{"compound": "tetragonal BaO2", "space_group": "I4/mmm", "system": "(100) surface, 3.8 Å film", "method": "LDA", "ionization potential (IP) [eV]": 3.90}
{"compound": "Cr3Si-type PtNb₃", "system": "Mo incorporated on the Pt sublattice, sublattice concentration 1/8", "method": "PBEsol", "substitution energy [eV]": 1.22}